- AuSO4 (P-1), 300 K: r²SCAN+rVV10 lattice thermal conductivity along the a axis 3.8 W/(m K), lattice thermal conductivity along [010] 1.3 W/(m K), κ_lat (c axis) 2.5 W/(m K)
- LiH2PO3 (Pna2_1), 300 K: DFT-r2SCAN lattice thermal conductivity along the a axis 2.6 W/(m K), lattice thermal conductivity along [010] 2.9 W/(m K), κ_lat (c axis) 4.0 W/(m K)